{"formula": "Li₈CaCd₄", "sg": "No. 139", "xc": "r²SCAN", "bulk modulus B [GPa]": 26}
{"formula": "CaZn2(PO4)2", "sg": "P-1", "xc": "r²SCAN", "r2SCAN-BTE κ_l ∥ a at room temperature [W/mK]": 2.49, "phonon thermal conductivity along b at room temperature from r²SCAN Boltzmann transport calculations [W/mK]": 2.02, "κ_L along c at room temperature (r2SCAN-BTE) [W/mK]": 2.17, "MFP below which phonons contribute 50% of κ_lat at room temperature (r²SCAN, BTE) [nm]": 31.6, "lattice contribution to the thermal conductivity at room temperature (directional average, single isotope per element, r2SCAN + BTE) [W/mK]": 2.16, "relative weight of four-phonon processes in the scattering of heat-conducting phonons at room temperature (r2SCAN Boltzmann transport) [%]": 19.4}
{"formula": "IrCu₂Al₇", "sg": "No. 128", "case": "(111)-oriented surface", "xc": "r²SCAN", "work function Φ [eV]": 4.22}
{"formula": "Ba₃LaO₄", "sg": "No. 166", "case": "spin-orbit: if heavy", "xc": "r²SCAN", "lowest principal resistivity ρ_min at room temperature (phonon scattering only) [uOhm cm]": 48.13, "electrical resistivity anisotropy ratio (max/min)": 1.33, "electrical resistivity due to phonon scattering at 77 K in the Ziman approximation, using r2SCAN with any correction for spin-orbit interaction [uOhm cm]": 6.74, "r2SCAN phonon-limited temperature coefficient of resistivity α at room temperature with any correction for spin-orbit coupling [% per K]": 0.381, "electron Drude lifetime τ_D at room temperature from r2SCAN, with spin–orbit correction if any [fs]": 9.4, "plasma frequency (r2SCAN, with any SOC correction) [eV]": 3.15}
{"formula": "CdBe2Se3", "sg": "Cmc21", "case": "temperature: 900, bands: hse06, carriers: electrons, doping: 19", "xc": "AMSET without the carriers' screening of phonons (r2SCAN's bands fitted to HSE06's, with spin-orbit coupling)", "Seebeck coefficient calculated with AMSET at 900 K and an electron concentration of 10¹⁹ cm⁻³ [uV/K]": -287, "peak n-type thermoelectric power factor S²σ at 900 K from AMSET [μW/(cm K²)]": 4.1, "maximum n-type power factor along the best axis at 900 K (AMSET) [μW/(cm K²)]": 5.2, "best-to-worst-axis S²σ ratio at 900 K from AMSET, at the electron concentration that maximizes the best-axis S²σ": 2.1, "zT_max (n-type, 900 K, assumed κ_lat)": 0.30}
{"formula": "InSn₂BrCl₄", "sg": "No. 140", "xc": "r²SCAN", "total magnetic moment per atom [Bohr magnetons per atom]": 0.00}
{"formula": "Ca₂Hf₇O₁₆", "sg": "No. 148", "xc": "HSE06, on the structure from r2SCAN", "high-frequency dielectric constant (HSE06)": 3.98}
{"formula": "PrRhIn₄", "sg": "No. 63", "case": "(010)-oriented surface", "xc": "r2SCAN+rVV10", "work function Φ [eV]": 4.21}
{"formula": "Ba₄In₂Te₂Se₅", "sg": "No. 44", "case": "temperature: 600, bands: hse06, carriers: electrons, doping: 19", "xc": "AMSET without the carriers' screening of phonons (r2SCAN's bands fitted to HSE06's, with spin-orbit coupling)", "Seebeck coefficient calculated with AMSET at 600 K and an electron concentration of 10¹⁹ cm⁻³ [uV/K]": -304, "peak n-type thermoelectric power factor S²σ at 600 K from AMSET [μW/(cm K²)]": 2.3, "maximum n-type power factor along the best axis at 600 K (AMSET) [μW/(cm K²)]": 6.5, "best-to-worst-axis S²σ ratio at 600 K from AMSET, at the electron concentration that maximizes the best-axis S²σ": 1000, "zT_max (n-type, 600 K, assumed κ_lat)": 0.12}
{"formula": "CaYZn₄", "sg": "No. 44", "xc": "r²SCAN", "√⟨v_F²⟩ [10⁵ m/s]": 5.09, "intraband plasma frequency for a-axis polarisation [eV]": 4.81, "b-axis plasma energy ħω_p [eV]": 4.00, "c-axis plasma frequency [eV]": 4.13}
{"formula": "CuHg₂AlTe₄", "sg": "No. 82", "case": "temperature: 300, grain: 20, mass of: Hg, mass: 65.4", "xc": "Boltzmann equation in r2SCAN, with Hg's mass set to 65.4", "off-diagonal share of the phonon thermal conductivity at room temperature from r2SCAN Boltzmann transport with one atomic species assigned a different mass [%]": 4.30, "relative weight of four-phonon processes in the scattering of heat-conducting phonons at room temperature after changing the mass of one atomic species (r2SCAN Boltzmann transport) [%]": 27.1, "κ-weighted median phonon MFP at room temperature with mass substitution on one element (Boltzmann transport, r2SCAN meta-GGA) [nm]": 78.5, "κ_L along a at room temperature (BTE, r2SCAN, one element's mass modified) [W/mK]": 2.24, "phonon thermal conductivity along the b axis at room temperature from r²SCAN Boltzmann transport calculations with the mass of one atomic species modified [W/mK]": 2.24, "κ_L along c at room temperature (r2SCAN BTE, mass of one atomic species changed) [W/mK]": 2.19}
{"formula": "CuAu-ordered In₀.₅Ga₀.₅Sb", "xc": "r²SCAN", "bulk modulus B [GPa]": 48}
{"formula": "Tl₂Ba₃O₆", "sg": "No. 139", "xc": "HSE06", "calculated minimum direct band gap [eV]": 1.41, "calculated band-gap energy (incl. SOC) [eV]": 0.06}
{"formula": "YTaCo₄B₄", "sg": "No. 123", "xc": "PBEsol", "total magnetic moment per atom [Bohr magnetons per atom]": 0.00}
{"formula": "AsTe3", "sg": "R-3m", "xc": "r2SCAN+rVV10", "shear modulus [GPa]": 12, "modulus of elasticity in tension [GPa]": 34}
{"formula": "Cd₄GeS₆", "sg": "No. 9", "xc": "AMSET without the carriers' screening of phonons (r2SCAN's bands fitted to HSE06's, with spin-orbit coupling)", "Fröhlich scattering fraction for electrons in the impurity-free crystal at room temperature [%]": 97, "best-to-worst-axis S²σ ratio at room temperature from AMSET, at the electron concentration that maximizes the best-axis S²σ": 1.1, "maximum n-type power factor along the best axis at room temperature (AMSET) [μW/(cm K²)]": 1.8, "electrical conductivity at an electron concentration of 10¹⁹ cm⁻³ and 300 K (AMSET) [S/cm]": 103, "AMSET carrier mobility at an n-type doping level of 10¹⁹ cm⁻³ and T = 300 K [cm²/Vs]": 64}